DFT results

orthorhombic strontium bismuth tantalate in Cmc2<sub>1</sub>, orthorhombic, Er-on-Ta substitution (ErTa), using elemental reference phases for the atomic chemical potentials by rev-vdW-DF2 with HSE06 band edges (remark: the guest's 4f shell is frozen; not checked against measurements) -> energy of defect formation with the Fermi level at the gap centre 2.00 eV, most stable charge state with the Fermi level at midgap -2 e
uncovered (0001) surface of the hexagonal phase of La<sub>2</sub>O<sub>3</sub>, ordered monolayer of the carboxylic acid C19H38O2 (R-COOH → RCOO* + H*, R = octadecyl, H* on a surface anion) by rev-vdW-DF2 (remark: this kind of calculation missed its lab check; at one density or more, includes a rearrangement of the surface) -> surface density that minimises the energy per adsorbed molecule (2.99, 3.74 and 4.99 compared) 3.74 molecules/nm²
ferroelectric lithium niobate in R3c, rhombohedral, K-on-Nb substitution (KNb) by HSE06 hybrid DFT (remark: the host's gap is unsure) -> (4-/2-) transition level above the valence band 2.31 eV, (4-/2-) transition level below the conduction band 2.82 eV
GaN (10-10) slab with every top Ga bonded to one OH and every top N to one H, after swapping 6.1 OH/nm² for F, 0.99 nm² surface cell by RPBE//r2SCAN+rVV10 -> E<sub>vac</sub>(modified) − E<sub>vac</sub>(unmodified), each relative to the potential deep in the slab 1.47 eV
α-In<sub>2</sub>Se<sub>3</sub>-type monolayer of In<sub>2</sub>Se<sub>2</sub>Te (Se-In-Te-In-Se from the bottom), single-domain polarization reversal in a frozen cell, starting from fourfold metal below, sixfold above, reaction coordinate s = path length in all-atom coordinates by r2SCAN+rVV10 (remark: not checked against measurements) -> change in electrostatic potential from the vacuum below to the vacuum above at s = 2.07 Å along the path -0.45 V, change in electrostatic potential from the vacuum below to the vacuum above at s = 2.39 Å along the path -0.22 V, change in electrostatic potential from the vacuum below to the vacuum above at s = 2.63 Å along the path 0.00 V
single Mg atom adsorbed on W(110) precovered with a (2×1) half monolayer of O in threefold hollows, reactive adsorption included by DFT (PBEsol) (remark: the same calculation in r2SCAN+rVV10 missed its lab check; it reacts with the surface, and a lower structure may well be missing) -> adsorption energy relative to the isolated gas-phase atom (positive = exothermic) 1.84 eV
gas-phase protolysis TaH2Cp2I + HI → TaHCp2I2 + H2 by r2SCAN-D4//ωB97X-D3(BJ) (remark: the same calculation in ωB97M-V missed its lab check on transition metals' reaction enthalpies) -> molar reaction enthalpy Δ<sub>r</sub>H at T = 298 K -67.2 kJ/mol
Si<sub>22</sub>C<sub>22</sub>O<sub>33</sub>H<sub>66</sub> supercell representing low-k OSG (SiCOH) with one terminal methyl per Si, reaction Si-O + H2S → Si-SH + H-O of one molecule with one Si-O bond, attack on Si bonded to 3 O and 1 C, cleaving one 1.63 Å bond to O that bridges 2 Si at 132°, site chosen for low TS energy by PBE0-D3(BJ) on r2SCAN+rVV10 geometries (remark: not checked against measurements; the glass is a bond-switching model) -> energy of the unreacted molecule adjacent to the bond vs. the isolated molecule and guest-free glass -0.42 eV
Cu in Fm-3m, Zr-Cl pair (Zr on Cu's site and Cl on Cu's site), 108-site supercell, 2.56 Å apart, on lattice sites 2.53 Å apart, sharing 2 host neighbours by RPBE on rescaled r2SCAN geometries (remark: the same calculation in r2SCAN missed its lab check on indium's pairs in Cu and Ag) -> E<sub>b</sub> (positive if bound) 0.306 eV
hydroxyl-covered m-HfO<sub>2</sub>(-111) with terminal OH at 2.3/nm², bridging OH at 2.3/nm² and H<sub>2</sub>O at 2.3/nm², surface O atom (bonded to H and 2 Hf; 0.6 Å below the adsorbate-free surface's top heavy atom) beside the adsorbed product of the step O-H* + Zr(NMe2)4 → O-Zr(NMe2)3* + HNMe2, adsorption density 0.76 nm⁻² by r2SCAN ΔSCF on r2SCAN+rVV10 geometries (remark: its lab check passed, but had no case like this; the product may have lower forms) -> O 1s BE (vs. E<sub>vac</sub> of the adsorbate-free surface, one-point calibration to experiment) 535.83 eV, binding energy offset of the oxygen 1s photoemission peak from the substrate's own peak 1.09 eV, O 1s XPS shift due to initial-state effects, measured from the substrate's own peak 0.32 eV, final-state contribution to the O 1s core-level shift relative to the substrate peak 0.77 eV
β-gallium oxide, S–Zn complex (SO–ZnGa), charge 0, spin 1/2, on the Ga site with 4 O at a mean 1.84 Å and the O site with 3 Ga at a mean 1.91 Å, about Cs symmetry, nucleus: Ga with 4 O at 1.83 to 1.88 Å, 3.21 Å from the atom with the most spin, mean of 2 alike by r2SCAN on HSE06 geometries (remark: this charge is never the stable one) -> C<sub>Q</sub>(⁶⁹Ga) 16.8 MHz, net unpaired spin inside the atomic Voronoi polyhedron 0.000 electrons
otherwise H-covered diamond(110), reaction PH2* → PH* + H* (decomposition of an adsorbed fragment; the group's H moves to a surface C atom that is bonded to its site) at two bonded surface atoms (C-PH2 and bare C), 1.07 nm² supercell by HSE06-D3(BJ)//r2SCAN+rVV10 with a ωB97M-V cluster correction (remark: not checked against measurements) -> E<sub>rxn</sub> -0.77 eV